Simulation summary

When a surface Si atom (bonded to H and 3 O; 3.5 Å below the adsorbate-free surface's top heavy atom) beside reacted BH3 (split into BH2 (on O) and H (on Si)) on amorphous SiO2 with 4.1 OH per nm² (coverage 0.69 per nm²) is calculated with r²SCAN+rVV10 (remark: one small patch, and a learned potential made the glass; the surface is metastable, as it has a lower form; other products may be lower), the bond length Si-H is 1.48 Å, the shortest bond length Si-O is 1.61 Å and the longest bond length Si-O is 1.62 Å.
We ran r²SCAN+rVV10 on a surface Si atom (bonded to H and 2 Si, and to O of the adsorbate; 1.4 Å below the adsorbate-free surface's top heavy atom) beside reacted N2O (split into N2 (with no bond to the surface) and O (on Si)) on silicon (100) surface (2×1) whose dimers each carry one hydrogen atom and one OH group, with all the groups on the same side of the row (adsorbed at a surface density of 0.85 × 10¹⁴ per cm²) (remark: other products may be lower) and found that its bond length Si-H is 1.49 Å, its bond length Si-Si is 2.35 Å and its bond length Si-O (to the adsorbate) is 1.66 Å.
We ran r²SCAN+rVV10 on a Si atom (bonded to H and 3 Cl, and to Ir of the surface) of intact adsorbed SiHCl3 on clean Ir(111) (adsorbed at a surface density of 0.98 × 10¹⁴ per cm²) (remark: partly dissociated, with a bond stretched by over 18%; at best metastable, as a reacted form is lower) and found that its bond length Si-H is 1.47 Å, its shortest bond length Si-Cl is 2.18 Å, its longest bond length Si-Cl is 2.43 Å, its bond length Si-Ir (to the surface) is 2.30 Å and its height above the adsorbate-free surface's top heavy atom is 2.3 Å.
When a surface Si atom (bonded to H, 4 Ni and Si; 0.1 Å above the adsorbate-free surface's top heavy atom) beside reacted trisilylamine (split into H7NSi3 (on Ni and Si), H (on Si) and H (on Ni)) on bare NiSi(010), in the setting Pnma, whose b is the shortest axis (coverage 0.89 per nm²) is calculated with r²SCAN+rVV10 (remark: the thin slab distorts; the surface is metastable, as it has a lower form; other products may be lower), the bond length Si-H is 1.50 Å, the shortest bond length Si-Ni is 2.28 Å, the longest bond length Si-Ni is 2.37 Å and the bond length Si-Si is 2.58 Å.
When a Si atom (in H8NSi3; bonded to 2 H and N, and to O of the surface) of reacted trisilylamine (split into H8NSi3 (on O) and H (on Ga)) on am-InGaZnO4 with a surface OH concentration of 6.9 per nm² (adsorbed at a surface density of 0.86 × 10¹⁴ per cm²) is calculated with r²SCAN+rVV10 (remark: one small patch, and a learned potential made the glass; the surface is metastable, as it has a lower form; other products may be lower), the bond length Si-H is 1.49 Å, the bond length Si-N is 1.73 Å, the bond length Si-O (to the surface) is 1.64 Å and the height above the adsorbate-free surface's top heavy atom is 0.9 Å.
When a Si atom (in H4NSi3; bonded to 2 H and N, and to Ru of the surface) of reacted trisilylamine (split into H4NSi3 (on Al and Ru) and 5 × H (on Ru)) on clean (110) surface of RuAl (adsorbed at a surface density of 1.00 × 10¹⁴ per cm²) is calculated with r²SCAN+rVV10 (remark: other products may be lower), the bond length Si-H is 1.49 Å, the bond length Si-N is 1.77 Å, the bond length Si-Ru (to the surface) is 2.42 Å and the height above the adsorbate-free surface's top heavy atom is 2.3 Å.
We ran r²SCAN+rVV10 on a surface Si atom (bonded to H, 3 Co and 3 Si, and to Si of the adsorbate; 0.1 Å below the adsorbate-free surface's top heavy atom) beside reacted Si2H6 (split into SiH3 (on Co) and SiH3 (on Co and Si)) on bare CoSi2(111), ending in a Si-Co-Si trilayer (coverage 0.91 per nm²) (remark: other products may be lower) and found that its bond length Si-H is 1.65 Å, its shortest bond length Si-Co is 2.25 Å, its longest bond length Si-Co is 2.29 Å, its shortest bond length Si-Si is 2.56 Å, its longest bond length Si-Si is 2.61 Å and its bond length Si-Si (to the adsorbate) is 2.47 Å.
We ran r²SCAN+rVV10 on a surface Si atom (bonded to H, Si and Ge, and to C of the adsorbate; 0.1 Å above the adsorbate-free surface's top heavy atom) beside reacted CO (inserted into a surface Ge-Si bond) on dimerized (100) surface of Si0.5Ge0.5 with (2×1) periodicity and one hydrogen atom adsorbed on each dimer atom (adsorbed at a surface density of 0.82 × 10¹⁴ per cm²) (remark: one random arrangement of the alloy; other products may be lower) and found that its bond length Si-H is 1.49 Å, its bond length Si-Si is 2.36 Å, its bond length Si-Ge is 2.40 Å and its bond length Si-C (to the adsorbate) is 1.95 Å.
We ran r²SCAN+rVV10 on a Si atom (in SiH; bonded to H, and to 4 W of the surface) of reacted SiH2I2 (split into SiH2 (on W) and 2 × I (on W)) on clean W(110) (adsorbed at a surface density of 0.88 × 10¹⁴ per cm²) (remark: other products may be lower) and found that its bond length Si-H is 1.49 Å, its shortest bond length Si-W (to the surface) is 2.45 Å, its longest bond length Si-W (to the surface) is 3.05 Å and its height above the adsorbate-free surface's top heavy atom is 1.9 Å.
We ran r²SCAN+rVV10 on a Si atom (in ClH2Si; bonded to 2 H and Cl, and to O of the surface) of the adsorbed product of the step O-H* + SiH2Cl2 → O-SiH2Cl* + HCl on ZnO(0001) (wurtzite, hydroxylated, 5.6 bridging OH/nm²) (adsorbed at a surface density of 0.92 × 10¹⁴ per cm²) (remark: the slab has an unscreened polarization field; the product may have lower forms) and found that its bond length Si-H is 1.49 Å, its bond length Si-Cl is 2.11 Å, its bond length Si-O (to the surface) is 1.59 Å and its height above the adsorbate-free surface's top heavy atom is 1.6 Å.
We ran r²SCAN+rVV10 on a Si atom (in C4H13N2Si; bonded to H and 2 N, and to N of the surface) of the adsorbed product of the step N-H* + SiH(NMe2)3 → N-SiH(NMe2)2* + HNMe2 on (0001)-oriented β-Si3N4 with surface concentrations of 6.0 × 10¹⁴ NH2/cm² and 6.0 × 10¹⁴ NH/cm² (adsorbed at a surface density of 0.67 × 10¹⁴ per cm²) (remark: the product may have lower forms) and found that its bond length Si-H is 1.49 Å, its bond length Si-N is 1.72 Å, its bond length Si-N (to the surface) is 1.71 Å and its height above the adsorbate-free surface's top heavy atom is 1.6 Å.
We ran r²SCAN+rVV10 on a Si atom (in H4NSi3; bonded to H and N, and to O and 2 Ru of the surface; one of 2 alike) of reacted trisilylamine (split into H4NSi3 (on O and Ru) and 5 × H (on Ru)) on 0.25 ML O(hcp)/Ru(0001)-(2×2) (adsorbed at a surface density of 0.99 × 10¹⁴ per cm²) (remark: other products may be lower) and found that its bond length Si-H is 1.48 Å, its bond length Si-N is 1.93 Å, its bond length Si-O (to the surface) is 1.72 Å, its shortest bond length Si-Ru (to the surface) is 2.43 Å, its longest bond length Si-Ru (to the surface) is 2.50 Å and its height above the adsorbate-free surface's top heavy atom is 0.8 Å.
When a Si atom (bonded to H and 3 C) of intact adsorbed SiHMe3 on clean Cu(111) (adsorbed at a surface density of 1.14 × 10¹⁴ per cm²) is calculated with r²SCAN+rVV10, the bond length Si-H is 1.55 Å, the bond length Si-C is 1.86 Å and the height above the adsorbate-free surface's top heavy atom is 3.1 Å.
When a Si atom (in H5NSi3; bonded to H and N, and to 3 Co of the surface) of reacted trisilylamine (split into H8NSi3 (on Co) and H (on Co)) on clean Co(0001) (adsorbed at a surface density of 1.19 × 10¹⁴ per cm²) is calculated with r²SCAN+rVV10 (remark: other products may be lower), the bond length Si-H is 1.48 Å, the bond length Si-N is 1.79 Å, the shortest bond length Si-Co (to the surface) is 2.27 Å, the longest bond length Si-Co (to the surface) is 2.66 Å and the height above the adsorbate-free surface's top heavy atom is 2.0 Å.
When a Si atom (in SiH; bonded to H, and to 3 Rh of the surface) of reacted SiH3 (split into SiH (on Rh) and 2 × H (on Rh)) on clean Rh(111) (adsorbed at a surface density of 1.01 × 10¹⁴ per cm²) is calculated with r²SCAN+rVV10 (remark: other products may be lower), the bond length Si-H is 1.49 Å, the bond length Si-Rh (to the surface) is 2.28 Å and the height above the adsorbate-free surface's top heavy atom is 1.7 Å.
When a surface Si atom (bonded to H, Si and 4 Ti; level with the adsorbate-free surface's top heavy atom) beside reacted trisilylamine (split into H8NSi3 (on Si and Ti) and H (on Si and Ti)) on clean C54 TiSi2(001) surface (adsorbed at a surface density of 0.64 × 10¹⁴ per cm²) is calculated with r²SCAN+rVV10 (remark: the thin slab distorts; the surface is metastable, as it has a lower form; other products may be lower), the bond length Si-H is 1.65 Å, the bond length Si-Si is 2.53 Å, the shortest bond length Si-Ti is 2.58 Å and the longest bond length Si-Ti is 2.87 Å.